compound & space group & case & theory & remark & result \\
\hline
GdRu$_{3}$B$_{2}$ & No. 191 & N$_\text{B}$ center, 1 in 12 & r2SCAN meta-GGA & - & substitutional energy 1.04 eV \\
ScFe$_{4}$Al$_{8}$ & No. 139 & Ru$_\text{Fe}$ center, 1 in 8 & HSE06 hybrid DFT & - & electronic DOS in a window of about ±0.4 eV centered on the Fermi energy 0.328 states/eV per atom; degree of spin polarisation around E$_{F}$ -25.23 %; net spin magnetization integrated over the cell 15.83 μB; highest spin magnetic moment among all atomic sites 2.570 μB \\
CsSr$_{2}$SbO$_{5}$ & No. 71 & - & G0W0+BSE & - & binding energy of the lowest zero-momentum exciton 0.839 eV; R(589 nm) 9.648 %; index of refraction at 589 nm 1.901 \\
V$_{5}$Pd$_{7}$ & No. 12 & - & r2SCAN meta-GGA & - & electronic DOS in a window of about ±0.4 eV centered on the Fermi energy 0.947 states/eV per atom \\
(10$\bar{1}$0) Cu$_{2}$Al surface & No. 164 & 3.6 Å film & EAM (force field) & - & surface energy γ 1.40 J/m^2 \\
Al$_{2}$Ge$_{2}$O$_{7}$ & No. 11 & Sb$_\text{Ge}$ center (site 1 of 2), 1 in 8 & r²SCAN+rVV10 & - & net spin magnetization integrated over the cell 1 μB; highest spin magnetic moment among all atomic sites 0.200 μB \\
NiAgCu2 & I4/mmm & - & DFT (PBEsol) & - & electronic DOS in a window of about ±0.2 eV centered on the Fermi energy 0.468 states/eV per atom; average band velocity magnitude at E$_{F}$ 5.418 10⁵ m/s; isotropic shear modulus μ (Hill approximation) 52.93 GPa; E$_{Hill}$ 143.6 GPa; c$_{11}$ 205.4 GPa; c$_{12}$ 141.4 GPa \\
(100) Sr$_{2}$AlBiO$_{6}$ surface & No. 87 & 5.6 Å film & r2SCAN meta-GGA & - & electron affinity 4.00 eV \\
Mg8Au3Bi2 & Cmmm & neutral Au vacancy (12-fold site), 26-atom cell & DFT (PBEsol) & doubtful & electronic DOS in a window of about ±0.4 eV centered on the Fermi energy 0.306 states/eV per atom \\
(110) TiAu$_{2}$Al surface & No. 123 & 6.5 Å film & MS0 & - & magnetic moment per atom 0.33 μB/atom \\
Th$_{2}$NBiS & No. 119 & - & MACE-MPA-0 (machine-learned potential) & - & V/N 25.1 Å³/atom \\
FeNi$_{2}$ & - & (001)-oriented slab, about 9 Å thick, with Co for the outermost Fe & r2SCAN meta-GGA & - & magnetic moment per atom 1.35 μB/atom \\
In4PAs2Sb & P-42m & neutral In-on-P antisite, 32-atom cell, from the pure elements & DFT-LDA & doubtful: it includes the strain energy of another functional's geometry & defect formation energy 1.50 eV \\
CrGe & - & (10-10) film, about 12 Å thick, with Ga for the outermost Ge & r2SCAN meta-GGA & - & electronic DOS in a window of about ±0.2 eV centered on the Fermi energy 0.676 states/eV per atom \\
InSb5Se4Te5 & Cm & sheet, 1 layer & r²SCAN+D3(BJ) & doubtful & E$_{vac}$ − E$_{VBM}$ 5.03 eV \\
(010) plutonium surface & No. 70 & 6.9 Å film & PET-OMat-S (machine-learned potential) & - & surface energy γ 1.57 J/m^2 \\
(010) CaIrIn$_{2}$ surface & No. 63 & 10.4 Å film & vdW-DF-C09 & doubtful & electronic DOS in a window of about ±0.2 eV centered on the Fermi energy 0.490 states/eV per atom \\
(100) CoNiSi$_{4}$ surface & No. 59 & 7.5 Å film & DFT-LDA & - & work function 5.18 eV \\
YGa$_{6}$ & No. 125 & Ga$_\text{i}^{0}$ center, 28-atom cell & DFT (PBEsol) & - & electronic DOS in a window of about ±0.4 eV centered on the Fermi energy 0.256 states/eV per atom \\
CsCuZrSe$_{3}$ & No. 63 & V$_\text{Zr}^{0}$ center, 36-atom cell, from the pure elements & SevenNet-l3i5+D3(BJ) (machine-learned potential) & - & defect formation energy 5.77 eV \\
1T-vanadium diselenide & - & S$_\text{Se}$ center, 1 in 18 & r²SCAN+D3(BJ) & doubtful: the cells may differ in a second way, such as a distortion that only some of them made, so their differences needn't come from the stated change & unit-cell parameter c 6.028 Å; per-atom volume change ΔV/V$_{0}$ -0.560 % \\
CaMg$_{2}$CdTe$_{3}$Se & No. 71 & - & rMS-RPBEl & doubtful: the cell and its end members may not have kept one structure & mixing energy relative to CaMg$_{2}$CdSe$_{4}$ and CaMg$_{2}$CdTe$_{4}$ in the I4/mmm structure 7.927 meV per atom \\
Y$_{2}$SiGeO$_{7}$ & No. 78 & - & DFT (PBEsol) & - & ε$_{∞}$ (isotropic average) 3.643; n$_{∞}$ (orientational average) 1.909; birefringence Δn (n$_{e}$ − n$_{o}$) -0.017 \\
Ag2Au2AsF & Fdd2 & (010) surface, 7.1 Å film & SCAN & - & calculated E$_{g}$ (direct) 0.568 eV \\
Eu$_{2}$CoS$_{2}$Te$_{2}$O$_{14}$ & No. 2 & Se$_\text{O}$ center (site 7 of 7), 1 in 28 & DFT (PBEsol) & - & unit-cell edge length a 5.378 Å; lattice parameter b 7.849 Å; unit-cell parameter c 8.147 Å; mean dopant–nearest-neighbour distance 2.124 Å; per-atom volume change ΔV/V$_{0}$ 3.767 % \\
SrRh$_{2}$As$_{2}$ & No. 14 & La$_\text{Sr}$ center, 1 in 8 & r²SCAN+D3(BJ) & - & electronic DOS in a window of about ±0.4 eV centered on the Fermi energy 0.433 states/eV per atom \\
PdAu6 & P4/mmm & Cd substituting for Au (10-fold site), 1 in 24 & r²SCAN+SOC & doubtful: it includes the strain energy of another functional's geometry & substitutional energy -0.78 eV \\
D022 VPd3 & I4/mmm & Fe substituting for Pd (site 2 of 2), 1 in 24 & r2SCAN meta-GGA & doubtful: the cells may be in different spin or electronic states, so their differences needn't come from the stated change & electronic DOS in a window of about ±0.4 eV centered on the Fermi energy 0.760 states/eV per atom; degree of spin polarisation around E$_{F}$ -9.35 %; net spin magnetization integrated over the cell 2.452 μB; highest spin magnetic moment among all atomic sites 3.321 μB \\
SrNi$_{4}$Ga$_{2}$ & No. 140 & - & MACE-MPA-0 (machine-learned potential) & - & c$_{44}$ 26.66 GPa; Poisson's ratio from the Hill-averaged bulk and shear moduli 0.340; v$_{L}$ (polycrystal) 4.448 km s⁻¹; polycrystalline transverse sound velocity 2.191 km s⁻¹; elastic Debye temperature θ$_{D}$ 294.3 K \\
Sc$_{6}$Sb$_{2}$P & No. 189 & In$_\text{Sb}$ center, 16.7% In & r2SCAN meta-GGA & - & electronic DOS in a window of about ±0.4 eV centered on the Fermi energy 1.089 states/eV per atom \\
Zr3AlO & Cmcm & - & DFT (PBEsol) & - & formation energy -1.37 eV atom⁻¹ \\
Nb$_{3}$Mo$_{3}$AgAl & No. 146 & Nb$_\text{Mo}^{0}$ center, 32-atom cell & HSE06 hybrid DFT & - & electronic DOS in a window of about ±0.4 eV centered on the Fermi energy 0.830 states/eV per atom \\